Relaxed structures from a DFT study of interstitial O near the interface of SiO2 on Si(001)

They can include metastable forms and reference structures, such as a clean host or a free molecule. Learned potentials proposed many of the starting structures, and made any amorphous part.

A periodic cell (H6O87Si166, charge -2), relaxed in r2SCAN:
259
Lattice="12.1738 0 0 0 12.1738 0 -0.3008 0.1299 29.8115" pbc="T T T"
O 5.982 6.065 0.085
Si 9.353 11.241 0.129
O 3.809 1.388 0.188
Si 2.458 8.944 0.409
O 10.407 10.071 0.472
Si 2.263 0.919 0.55
Si 4.498 5.552 0.645
Si 11.733 7.671 0.624
Si 7.108 10.567 0.635
Si 5.285 1.918 0.692
Si 11.902 3.895 0.729
Si 7.464 6.606 0.682
Si 9.554 3.274 0.884
O 9.891 0.297 1.014
Si 2.317 10.977 1.68
Si 3.517 7.336 1.822
Si 6.106 0.082 1.928
Si 7.197 8.585 1.927
Si 10.908 9.418 1.923
Si 1.117 2.429 1.951
Si 8.413 4.953 2.039
Si 12.104 5.86 1.969
Si 4.822 3.731 2.066
Si 9.659 1.395 2.217
Si 4.163 11.559 3.146
Si 1.755 6.64 3.248
Si 5.321 8.005 3.237
Si 0.505 10.414 3.158
Si 2.917 3.137 3.311
Si 9.034 9.089 3.326
Si 7.803 0.689 3.432
Si 6.638 4.282 3.413
Si 10.251 5.549 3.38
Si 11.576 1.786 3.45
Si 1.116 8.546 4.537
Si 3.536 1.219 4.564
Si 5.983 6.178 4.642
Si 4.745 9.8 4.63
Si 10.875 3.678 4.693
Si 2.355 4.916 4.718
Si 8.431 10.958 4.666
Si 12.117 12.107 4.72
Si 7.198 2.479 4.792
Si 9.643 7.338 4.752
Si 1.769 0.61 6.018
Si 5.323 1.83 6.024
Si 4.189 5.529 6.037
Si 11.513 7.972 6.015
Si 2.921 9.152 5.973
Si 6.585 10.363 6.013
Si 10.251 11.556 6.047
Si 9.058 3.075 6.079
Si 0.516 4.307 6.053
Si 7.791 6.728 6.057
Si 9.658 1.23 7.397
Si 1.133 2.454 7.368
Si 4.76 3.677 7.372
Si 8.418 4.902 7.416
Si 12.089 6.141 7.388
Si 3.554 7.353 7.372
Si 7.189 8.552 7.401
Si 10.867 9.752 7.419
Si 2.347 10.963 7.369
Si 5.975 12.191 7.375
Si 7.809 0.636 8.731
Si 11.481 1.861 8.747
Si 2.942 3.079 8.74
Si 1.736 6.733 8.743
Si 4.155 11.574 8.742
Si 6.579 4.275 8.75
Si 10.259 5.522 8.751
Si 5.374 7.935 8.763
Si 9.024 9.129 8.765
Si 0.521 10.396 8.753
Si -0.088 0.053 10.119
Si 3.542 1.245 10.096
Si 7.207 2.46 10.107
Si 10.884 3.699 10.11
Si 2.351 4.905 10.112
Si 5.968 6.094 10.136
Si 9.623 7.3 10.144
Si 1.105 8.553 10.096
Si 4.764 9.762 10.117
Si 8.412 10.981 10.081
Si 5.369 1.847 11.447
Si 9.037 3.104 11.45
Si 10.235 11.593 11.427
Si 1.731 0.668 11.492
Si 0.551 4.285 11.48
Si 4.144 5.506 11.52
Si 7.791 6.674 11.514
Si 11.469 7.922 11.463
Si 2.927 9.142 11.451
Si 6.592 10.394 11.454
Si 9.624 1.261 12.76
Si 4.774 3.647 12.834
Si -0.038 6.111 12.829
Si 7.162 8.553 12.787
Si 10.818 9.758 12.776
Si 2.308 10.965 12.777
Si 5.976 12.22 12.821
Si 1.159 2.493 12.899
Si 8.427 4.854 12.924
Si 3.508 7.352 12.863
Si 11.423 1.851 14.136
Si 8.97 9.188 14.125
Si 0.477 10.334 14.113
Si 4.124 11.556 14.133
Si 7.802 0.747 14.159
Si 10.344 5.514 14.198
Si 5.344 8.002 14.174
Si 3.036 3.023 14.299
Si 6.538 4.232 14.273
Si 1.725 6.715 14.293
Si 8.359 11.066 15.424
Si -0.141 12.166 15.428
Si 10.714 3.599 15.538
Si 6 6.196 15.476
Si 9.713 7.402 15.453
Si 3.57 1.108 15.625
Si 2.582 4.928 15.623
Si 1.044 8.577 15.602
Si 4.742 9.799 15.58
Si 7.066 2.374 15.742
O 11.899 3.593 16.696
Si 7.939 6.591 16.665
Si 10.248 11.44 16.732
Si 1.739 0.182 16.799
Si 6.445 10.916 16.768
Si 8.759 3.538 16.87
Si 11.231 8.479 16.898
Si 2.796 9.438 16.878
Si 5.518 1.002 16.989
Si 4.364 5.643 17.029
Si 1.032 4.387 17.218
O 8.233 5.066 17.195
O 10.704 9.966 17.3
O 2.271 10.909 17.4
O 0.591 5.866 17.711
H 4.842 4.444 17.787
H 9.988 0.148 17.902
O 7.822 7.608 17.942
O 1.243 1 18.127
O 3.06 8.507 18.229
O 6.926 10.171 18.175
O 9.21 3.083 18.392
O 11.312 7.837 18.406
O 1.546 3.596 18.547
Si 4.141 7.367 18.672
Si 7.036 8.694 18.826
O 10.466 5.404 18.938
Si 11.754 6.365 18.861
O 5.53 8.141 19.022
Si 4.755 1.213 19.241
Si 1.735 2.121 19.17
O 3.31 1.938 19.46
Si 9.712 4.112 19.541
O 4.594 11.878 19.878
O 5.774 2.065 20.18
O 0.398 6.382 20.234
O 3.732 6.746 20.152
O 7.854 8.815 20.219
O 10.783 3.334 20.441
O 8.478 4.655 20.423
O 0.85 1.94 20.519
H 2.245 11.084 20.496
O 6.104 5.714 20.759
Si 3.573 11.345 21.044
O 8.119 1.506 21.142
O 8.734 11.145 21.122
O 10.67 0.815 21.195
Si 11.578 2.169 21.194
H 2.406 8 21.184
Si 4.741 6.343 21.373
Si 6.647 2.033 21.533
Si 7.323 4.941 21.488
Si 8.116 9.708 21.536
Si 9.176 0.412 21.68
Si 0.522 6.969 21.717
O 4.149 9.987 21.71
O 1.719 8.043 21.858
O 6.781 3.54 22.104
O 11.303 7.688 22.089
O 3.469 0.3 22.206
O 5.134 7.651 22.232
O 4.037 5.215 22.293
O 6.699 9.855 22.292
O 9.161 9.051 22.565
Si 5.247 9.22 22.6
O 5.951 1.105 22.679
O 11.785 2.675 22.719
O 0.736 5.683 22.674
O 7.81 5.867 22.73
Si 4.41 1.127 23.216
O 3.928 2.664 23.155
O 9.981 4.589 23.219
O 9.062 0.452 23.297
Si 10.37 8.26 23.258
Si 3.891 4.215 23.557
Si 11.003 3.512 23.858
Si 8.952 5.663 23.86
O 9.732 7.05 24.136
O 2.459 4.478 24.246
Si 1.078 5.29 24.193
O 11.277 9.173 24.247
O 5.01 9.414 24.199
O 11.341 0.243 24.462
Si 9.877 0.91 24.604
O 4.291 0.46 24.696
O 10.089 2.507 24.73
O 5.043 4.503 24.666
O -0.085 4.304 24.761
O 1.735 11.987 24.968
O 1.167 6.644 25.052
O 4.81 7.043 25.122
O 8.351 5.112 25.245
Si 5.452 8.489 25.459
O 7.08 8.476 25.606
Si 0.258 12.158 25.611
Si 4.935 5.609 25.848
Si 3.125 12.275 25.767
O 9.11 0.426 25.915
Si 11.191 9.386 25.861
O 9.602 9.424 26.133
O -0.22 10.758 26.312
Si 1.138 7.373 26.493
O 2.281 8.519 26.496
O 0.344 1.324 26.554
O 11.885 8.136 26.637
Si 8.077 9.257 26.633
O 2.936 1.391 26.738
Si 7.735 5.073 26.737
O 3.651 5.247 26.734
O 3.351 10.996 26.723
O 6.26 5.734 26.75
O 7.458 10.748 26.792
O 4.836 8.954 26.885
O 7.449 3.549 27.168
Si 8.282 12.087 27.185
Si 3.344 9.472 27.264
Si 1.579 1.923 27.467
O 1.76 3.545 27.608
O 1.39 6.209 27.608
O 7.263 1.035 27.716
O 8.723 5.885 27.732
Si 2.482 5.003 27.817
O 8.152 8.467 28.034
Si 7.272 2.507 28.389
O 9.31 11.719 28.37
Si 8.735 7.144 28.799
O 3.024 9.379 28.842
O 1.274 1.198 28.879
H -0.173 4.255 29.128
O 5.875 2.595 29.213
H 6.04 10.498 29.187
O 8.548 2.781 29.329
O 3.186 5.149 29.26
O 10.273 7.42 29.294
O 0.667 8.453 29.782

A periodic cell (H6O87Si166, charge +1, net moment 1 μB), relaxed in r2SCAN:
259
Lattice="12.1738 0 0 0 12.1738 0 -0.3008 0.1299 29.8115" pbc="T T T"
O 0.969 8.328 0.005
O 5.978 6.068 0.106
Si 9.362 11.245 0.114
O 3.816 1.391 0.224
Si 2.466 8.95 0.392
Si 2.265 0.928 0.534
O 10.41 10.07 0.476
Si 4.489 5.552 0.628
Si 11.729 7.673 0.621
Si 7.114 10.568 0.621
Si 5.299 1.925 0.689
Si 11.903 3.907 0.722
Si 7.467 6.614 0.666
Si 9.555 3.276 0.889
O 9.891 0.282 1.037
Si 2.322 10.982 1.687
Si 3.518 7.338 1.825
Si 6.114 0.079 1.923
Si 1.108 2.437 1.949
Si 7.2 8.589 1.926
Si 10.902 9.426 1.922
Si 8.411 4.959 2.032
Si 12.099 5.864 1.985
Si 4.82 3.737 2.072
Si 9.659 1.389 2.221
Si 4.172 11.562 3.142
Si 5.323 8.009 3.235
Si 0.509 10.415 3.157
Si 2.914 3.14 3.309
Si 1.76 6.642 3.252
Si 9.033 9.09 3.327
Si 7.799 0.688 3.435
Si 6.639 4.282 3.409
Si 10.241 5.553 3.383
Si 11.576 1.787 3.451
Si 1.117 8.55 4.544
Si 3.539 1.22 4.564
Si 5.98 6.176 4.641
Si 4.745 9.803 4.628
Si 10.866 3.681 4.699
Si 2.349 4.915 4.722
Si 8.435 10.96 4.671
Si 12.117 12.108 4.722
Si 7.196 2.479 4.792
Si 9.639 7.341 4.759
Si 1.768 0.61 6.015
Si 5.319 1.838 6.021
Si 0.507 4.311 6.049
Si 4.186 5.529 6.034
Si 11.509 7.973 6.014
Si 2.92 9.159 5.969
Si 6.584 10.368 6.008
Si 10.251 11.559 6.046
Si 9.052 3.076 6.081
Si 7.786 6.732 6.054
Si 9.655 1.232 7.4
Si 1.126 2.455 7.369
Si 4.754 3.678 7.382
Si 8.41 4.905 7.417
Si 12.08 6.141 7.393
Si 3.549 7.354 7.376
Si 7.185 8.554 7.404
Si 10.865 9.756 7.418
Si 2.344 10.967 7.381
Si 5.969 12.195 7.377
Si 7.801 0.641 8.727
Si 11.476 1.863 8.745
Si 2.935 3.081 8.74
Si 1.734 6.731 8.745
Si 4.153 11.578 8.747
Si 6.574 4.279 8.753
Si 10.251 5.527 8.751
Si 5.368 7.941 8.764
Si 9.023 9.133 8.761
Si 0.514 10.399 8.756
Si -0.094 0.058 10.117
Si 3.537 1.248 10.094
Si 7.2 2.463 10.103
Si 10.877 3.7 10.109
Si 2.345 4.904 10.109
Si 5.96 6.098 10.132
Si 9.615 7.306 10.143
Si 1.102 8.552 10.091
Si 4.759 9.767 10.116
Si 8.405 10.984 10.075
Si 5.363 1.854 11.444
Si 9.028 3.109 11.446
Si 2.92 9.145 11.447
Si 10.222 11.603 11.422
Si 1.72 0.673 11.491
Si 0.546 4.288 11.48
Si 4.139 5.506 11.516
Si 7.786 6.682 11.514
Si 11.465 7.927 11.464
Si 6.586 10.401 11.453
Si 9.611 1.266 12.755
Si 4.767 3.649 12.841
Si -0.043 6.112 12.828
Si 7.155 8.559 12.787
Si 10.811 9.769 12.764
Si 2.301 10.968 12.773
Si 5.965 12.225 12.819
Si 1.152 2.496 12.903
Si 8.413 4.858 12.915
Si 3.499 7.354 12.858
Si 11.408 1.857 14.127
Si 8.968 9.2 14.116
Si 0.466 10.341 14.108
Si 4.112 11.56 14.13
Si 7.788 0.757 14.15
Si 10.33 5.517 14.183
Si 5.335 8.005 14.172
Si 3.026 3.034 14.303
Si 6.536 4.236 14.274
Si 1.723 6.718 14.293
Si 9.705 7.407 15.433
Si 8.347 11.074 15.413
Si -0.148 12.177 15.42
Si 10.707 3.603 15.536
Si 5.987 6.199 15.473
Si 3.566 1.111 15.618
Si 2.576 4.937 15.63
Si 1.031 8.579 15.59
Si 4.731 9.804 15.569
Si 7.055 2.384 15.744
O 11.91 3.596 16.662
Si 7.933 6.608 16.664
Si 10.238 11.453 16.729
Si 1.731 0.198 16.801
Si 6.434 10.925 16.767
Si 8.755 3.544 16.881
Si 11.216 8.477 16.902
Si 2.783 9.437 16.881
Si 5.503 1.015 16.995
Si 4.358 5.65 17.037
Si 1.02 4.401 17.226
O 8.226 5.076 17.156
O 10.691 9.97 17.261
O 2.259 10.914 17.369
O 0.564 5.882 17.689
H 4.825 4.424 17.755
H 9.98 0.162 17.895
O 7.822 7.636 17.919
O 1.241 1.023 18.112
O 3.049 8.499 18.211
O 6.922 10.185 18.16
O 9.2 3.094 18.39
O 11.288 7.839 18.398
O 1.529 3.611 18.546
Si 4.138 7.374 18.685
Si 7.035 8.71 18.828
O 10.457 5.402 18.921
Si 11.741 6.369 18.867
O 5.526 8.157 18.986
Si 1.729 2.135 19.176
Si 4.746 1.217 19.261
O 3.31 1.964 19.431
Si 9.712 4.115 19.555
O 4.563 11.877 19.86
O 5.78 2.06 20.174
O 0.399 6.393 20.224
O 3.736 6.752 20.152
O 7.851 8.83 20.211
O 10.796 3.334 20.426
O 8.475 4.661 20.419
O 0.852 1.939 20.517
H 2.23 11.081 20.508
O 6.105 5.725 20.752
O 8.124 1.519 21.135
O 8.726 11.155 21.114
Si 3.56 11.344 21.052
O 10.669 0.817 21.188
Si 11.578 2.168 21.199
H 2.415 8.022 21.207
Si 4.744 6.344 21.383
Si 6.652 2.037 21.536
Si 7.318 4.948 21.49
Si 8.117 9.719 21.54
Si 9.174 0.419 21.679
Si 0.524 6.977 21.717
O 4.15 9.989 21.707
O 1.704 8.067 21.854
O 6.773 3.547 22.097
O 11.297 7.678 22.086
O 3.472 0.31 22.199
O 5.13 7.657 22.234
O 4.039 5.215 22.294
O 6.698 9.857 22.29
O 9.166 9.058 22.555
Si 5.246 9.225 22.604
O 5.953 1.106 22.674
O 11.783 2.681 22.717
O 0.756 5.687 22.663
O 7.806 5.872 22.73
Si 4.414 1.132 23.216
O 3.932 2.668 23.155
O 9.983 4.598 23.211
O 9.058 0.462 23.294
Si 10.37 8.263 23.254
Si 3.895 4.217 23.562
Si 11.003 3.522 23.855
Si 8.955 5.671 23.854
O 9.725 7.059 24.137
Si 1.084 5.294 24.186
O 11.279 9.174 24.244
O 5.011 9.418 24.203
O 2.466 4.485 24.256
O 11.333 0.247 24.464
Si 9.873 0.923 24.599
O 4.292 0.462 24.695
O 10.089 2.518 24.73
O 5.049 4.505 24.671
O -0.082 4.314 24.755
O 1.17 6.649 25.049
O 1.734 11.999 24.967
O 4.813 7.047 25.138
O 8.358 5.115 25.243
Si 5.454 8.494 25.462
O 7.081 8.478 25.617
Si 0.254 12.16 25.606
Si 3.124 12.284 25.762
O 9.098 0.446 25.913
Si 4.942 5.608 25.851
Si 11.195 9.391 25.854
O 9.606 9.434 26.138
O -0.216 10.76 26.312
Si 1.136 7.379 26.484
O 2.278 8.527 26.503
O 0.336 1.324 26.56
O 11.883 8.141 26.643
Si 8.082 9.265 26.628
O 2.936 1.4 26.74
Si 7.742 5.072 26.727
O 3.344 11.011 26.734
O 3.665 5.244 26.753
O 6.266 5.725 26.762
O 7.461 10.752 26.812
O 4.838 8.966 26.89
O 7.474 3.547 27.177
Si 8.285 12.094 27.18
Si 3.343 9.483 27.251
Si 1.575 1.932 27.449
O 1.749 3.552 27.619
O 1.392 6.22 27.612
O 7.265 1.028 27.748
O 8.728 5.88 27.739
Si 2.476 5.009 27.806
O 8.163 8.479 28.041
Si 7.285 2.509 28.388
O 9.322 11.734 28.37
Si 8.737 7.147 28.778
O 3.027 9.389 28.844
O 1.278 1.215 28.88
H -0.164 4.275 29.127
O 5.893 2.612 29.234
H 6.024 10.486 29.191
O 8.557 2.778 29.348
O 3.167 5.148 29.271
O 10.269 7.411 29.315

A periodic cell (H6O87Si166), relaxed in r2SCAN:
259
Lattice="12.1738 0 0 0 12.1738 0 -0.3008 0.1299 29.8115" pbc="T T T"
O 0.985 8.326 0.002
O 5.991 6.073 0.108
Si 9.379 11.249 0.114
O 3.823 1.382 0.22
Si 2.48 8.95 0.403
Si 2.271 0.922 0.542
O 10.435 10.087 0.481
Si 4.501 5.555 0.64
Si 11.749 7.678 0.637
Si 7.132 10.567 0.63
Si 5.298 1.914 0.714
Si 11.923 3.907 0.729
Si 7.472 6.628 0.691
Si 9.576 3.283 0.894
O 9.899 0.304 1.015
Si 2.337 10.98 1.681
Si 3.535 7.341 1.825
Si 6.128 0.074 1.93
Si 7.214 8.596 1.943
Si 10.926 9.431 1.926
Si 1.129 2.433 1.95
Si 8.429 4.965 2.035
Si 12.12 5.865 1.981
Si 4.834 3.737 2.073
Si 9.679 1.394 2.22
Si 4.187 11.556 3.148
Si 5.337 8.01 3.246
Si 0.532 10.414 3.164
Si 2.933 3.139 3.316
Si 1.782 6.637 3.258
Si 9.058 9.091 3.331
Si 7.822 0.686 3.434
Si 6.659 4.282 3.409
Si 10.265 5.551 3.385
Si 11.598 1.78 3.45
Si 1.14 8.545 4.541
Si 3.561 1.218 4.56
Si 6.009 6.177 4.641
Si 4.764 9.803 4.633
Si 10.893 3.676 4.692
Si 2.38 4.916 4.723
Si 8.462 10.958 4.666
Si -0.031 12.106 4.721
Si 7.222 2.48 4.785
Si 9.667 7.339 4.757
Si 1.796 0.605 6.015
Si 5.349 1.83 6.016
Si 0.536 4.302 6.045
Si 4.219 5.527 6.037
Si 11.536 7.966 6.016
Si 2.943 9.152 5.972
Si 6.616 10.362 6.004
Si 10.278 11.552 6.045
Si 9.081 3.069 6.076
Si 7.817 6.731 6.057
Si 9.688 1.225 7.392
Si 1.159 2.449 7.364
Si 4.795 3.673 7.376
Si 8.444 4.898 7.41
Si -0.062 6.131 7.386
Si 3.585 7.352 7.376
Si 7.222 8.555 7.407
Si 10.891 9.749 7.415
Si 2.37 10.961 7.378
Si 6.011 12.188 7.365
Si 7.843 0.632 8.726
Si 11.511 1.852 8.739
Si 2.976 3.071 8.731
Si 10.284 5.516 8.747
Si 1.766 6.725 8.735
Si 4.2 11.56 8.725
Si 6.617 4.266 8.755
Si 5.407 7.934 8.766
Si 9.057 9.135 8.774
Si 0.539 10.39 8.753
Si -0.064 0.048 10.115
Si 3.6 1.228 10.064
Si 7.253 2.451 10.107
Si 10.911 3.686 10.102
Si 2.386 4.898 10.092
Si 6.005 6.087 10.13
Si 9.65 7.293 10.139
Si 1.13 8.543 10.084
Si 4.803 9.764 10.111
Si 8.451 10.993 10.095
Si 1.792 0.633 11.442
Si 5.415 1.833 11.437
Si 2.957 9.134 11.424
Si 9.078 3.092 11.464
Si 0.589 4.272 11.453
Si 4.177 5.492 11.502
Si 7.829 6.665 11.518
Si 11.494 7.915 11.459
Si 6.627 10.399 11.459
Si 10.267 11.621 11.46
Si 9.692 1.295 12.832
Si 1.262 2.464 12.822
Si 4.818 3.632 12.822
Si -0.012 6.087 12.809
Si 3.537 7.347 12.83
Si 7.201 8.549 12.78
Si 10.843 9.758 12.768
Si 2.343 10.945 12.762
Si 6.019 12.225 12.839
Si 8.457 4.841 12.929
Si 11.6 1.857 14.117
Si 5.37 7.993 14.137
Si 8.997 9.197 14.12
Si 0.511 10.304 14.095
Si 4.148 11.544 14.124
Si 7.839 0.762 14.202
Si 10.379 5.49 14.189
Si 1.762 6.693 14.245
Si 3.077 3.005 14.271
Si 6.56 4.226 14.269
Si 9.734 7.391 15.423
Si -0.104 12.134 15.411
Si 11.16 3.673 15.524
Si 5.989 6.191 15.451
Si 4.771 9.774 15.547
Si 8.367 11.059 15.459
Si 3.548 1.078 15.614
Si 2.594 4.909 15.585
Si 1.057 8.524 15.569
Si 6.996 2.377 15.766
O 9.98 3.117 16.52
Si 7.936 6.612 16.622
Si 10.285 11.424 16.734
Si 1.752 0.088 16.808
Si 2.832 9.347 16.824
Si 6.428 10.914 16.788
Si 0.802 4.336 16.904
Si 11.248 8.437 16.891
Si 5.459 1.005 17.003
Si 4.369 5.59 17.012
Si 8.528 3.481 17.133
O 8.226 5.076 17.09
O 10.762 9.944 17.263
O 2.322 10.815 17.33
O 0.424 5.768 17.588
H 4.87 4.363 17.704
H 10.058 0.127 17.912
O 7.833 7.644 17.884
O 1.261 0.764 18.206
O 1.11 3.359 18.176
O 3.081 8.418 18.168
O 6.87 10.164 18.195
O 11.286 7.775 18.386
O 8.672 3.197 18.728
Si 4.158 7.298 18.661
O 10.33 5.335 18.836
Si 11.648 6.262 18.798
Si 7.031 8.677 18.823
O 5.543 8.072 19.002
Si 1.587 2.092 19.052
Si 4.604 1.332 19.224
O 3.193 2.17 19.287
Si 9.544 4.194 19.674
O 4.339 12.007 19.828
O 3.707 6.698 20.129
O 5.638 2.131 20.186
O 0.265 6.211 20.188
O 7.855 8.797 20.206
O 0.754 2.003 20.436
O 10.67 3.348 20.42
H 2.114 11.045 20.599
O 8.54 4.945 20.667
O 6.071 5.765 20.852
H 2.354 7.858 20.986
O 8.015 1.47 21.102
O 8.702 11.136 21.115
Si 3.447 11.407 21.07
O 10.596 0.84 21.16
Si 11.496 2.197 21.161
Si 4.677 6.367 21.41
Si 6.568 2.049 21.507
Si 8.112 9.69 21.532
Si 7.268 5.013 21.633
Si 0.472 6.9 21.631
O 1.64 8.012 21.614
Si 9.108 0.419 21.66
O 4.17 10.116 21.718
O 6.768 3.543 22.091
O 11.281 7.628 22.076
O 3.347 0.382 22.209
O 4.996 7.715 22.224
O 3.974 5.246 22.332
O 6.697 9.81 22.292
O 9.176 9.041 22.541
O 5.868 1.113 22.641
O 0.781 5.672 22.638
Si 5.21 9.27 22.602
O 11.727 2.706 22.678
O 7.66 5.874 22.949
Si 4.342 1.156 23.213
O 3.889 2.7 23.185
O 9.926 4.623 23.215
Si 10.376 8.245 23.245
O 9.021 0.483 23.278
Si 3.857 4.244 23.599
Si 10.957 3.54 23.832
Si 8.931 5.682 23.936
Si 1.056 5.308 24.179
O 9.72 7.07 24.157
O 11.29 9.164 24.225
O 4.994 9.448 24.206
O 2.438 4.505 24.313
O 11.31 0.268 24.456
Si 9.844 0.933 24.585
O 4.26 0.461 24.682
O 10.057 2.529 24.71
O -0.121 4.329 24.725
O 5.037 4.524 24.68
O 1.121 6.672 25.028
O 1.708 12.012 24.958
O 4.814 7.063 25.134
O 8.455 5.099 25.351
Si 5.448 8.515 25.456
O 7.075 8.495 25.603
Si 0.231 12.18 25.601
Si 11.191 9.396 25.836
Si 3.099 12.284 25.758
O 9.079 0.45 25.903
Si 4.955 5.631 25.86
O 9.599 9.441 26.105
O -0.235 10.772 26.294
Si 1.124 7.384 26.476
O 2.278 8.521 26.491
O 0.326 1.337 26.562
O 11.878 8.157 26.643
Si 8.084 9.264 26.621
O 2.924 1.4 26.734
O 6.292 5.755 26.748
O 3.318 11.008 26.72
Si 7.752 5.067 26.793
O 3.687 5.267 26.772
O 7.463 10.75 26.818
O 4.834 8.98 26.885
O 7.433 3.546 27.209
Si 3.335 9.482 27.25
Si 8.289 12.091 27.185
Si 1.571 1.937 27.457
O 1.763 3.558 27.615
O 1.39 6.216 27.589
O 7.274 1.023 27.764
Si 2.485 5.017 27.812
O 8.721 5.851 27.83
O 8.181 8.462 28.019
Si 7.286 2.499 28.419
O 9.337 11.725 28.361
Si 8.746 7.159 28.818
O 3.027 9.386 28.839
O 1.281 1.217 28.883
H -0.148 4.273 29.132
H 6.044 10.477 29.199
O 5.897 2.597 29.259
O 3.168 5.163 29.278
O 10.281 7.428 29.329
O 8.57 2.779 29.353
